DFT results

With r2SCAN-D4//ωB97X-D3(BJ), we obtain for the gas-phase ion-pair formation e⁻ + SiCl2(SMe2) → SiCl2⁻ + Me2S⁺ + e⁻ (remark: not checked against measurements) a thermochemical threshold at 0 K of 7.88 eV.

With HSE06 hybrid DFT, we obtain for H_i near the a-HfO2/a-In3GaZn2O8 interface (3.6 Å from interface 2 in a-In3GaZn2O8, bonded to 1 O for q = +1 and to 1 In for q = -1) (remark: one site in one model; shallow levels aren't counted) a charge state stable throughout the band gap of amorphous In3GaZn2O8 of 1 e.

With HSE06 ΔSCF on r2SCAN+rVV10 geometries, we obtain for a surface Zr atom (bonded to 6 O, and to O of the adsorbate; 1.3 Å below the adsorbate-free surface's top heavy atom) beside the adsorbed product of the step O-Zr(NMe2)3* + H2O → O-Zr(NMe2)2(OH)* + HNMe2 (earlier: Zr(NMe2)4 binds at O-H and loses NMe2 as HNMe2) on hydroxyl-covered monoclinic ZrO2(-111) with a bridging OH density of 4.5 × 10¹⁴ cm⁻² (adsorbed at an areal density of 0.75/nm²) (remark: its lab check passed, but had no case like this; the product may have lower forms; less sure for a transition metal in a compound) an E_B(Zr 3d5/2) − E_B(substrate Zr 3d5/2) of 0.32 eV.

Calculations on a substitutional P impurity at the O site (P_O) in magnesium oxide (Fm-3m, No. 225) (charge +1, spin 1, about D3d symmetry, nucleus: P with 6 Mg at 2.35 Å, part of the defect and with the most spin) with HSE06 hybrid DFT (remark: the isotropic part lacks core polarization) yield a weakest principal phosphorus-31 hyperfine coupling of 128 MHz, a median-magnitude eigenvalue of A(³¹P) of 128 MHz and a largest-magnitude principal value of the ³¹P hyperfine tensor of -270 MHz.

With r2SCAN+rVV10, we obtain for the reaction SiCl4 → SiCl3* + Cl* (dissociative adsorption) on adsorbate-free Ru(0001) (1.01 nm² supercell) (remark: not checked against measurements) an adsorption energy before reaction (negative if bound) of -0.81 eV and a reaction energy at the most stable site found, from separated reactants to product of -3.40 eV.

Calculations on a Ga atom (bonded to 4 O; 2.43 Å from the defect) at interstitial H (charge -1; as a hydroxyl; nearest metals Ga at 2.4 Å, Zn at 2.6 Å, In at 2.8 Å, In at 2.9 Å and Ga at 3.2 Å) in In-Ga-Zn oxide (amorphous, 1:4:1 metal atomic ratio) with HSE06 on r2SCAN geometries (remark: such values missed their lab check; a learned potential made the glass; metals trap two of the electrons, and in HSE06 such forms are almost never as stable as charge +1) yield a C_Q (e²qQ/h) of ⁷¹Ga of 11.7 MHz.

Calculations on the [Mg(NH3)(H2O)5]2+ cation in aqueous media (octahedral, S = 0) with B3LYP-D4/C-PCM with no outer waters yield an oxygen–hydrogen bond length for the most positive hydrogen of 0.970 angstrom, a zero-point energy of 417.0 kJ/mol and a Mg coordination number of 6.

Calculations on the reaction AlH(acac)* → Al(acac)* + H* on Al/Ir-terminated IrAl(110) (acac: acetylacetonate) with optB88-vdW//rev-vdW-DF2 (remark: this method puts whole depositions too far uphill; a bond is so stretched that an adsorbate may be little more than its pieces) yield an energy change of the surface reaction, each species adsorbed on its own of -0.04 eV.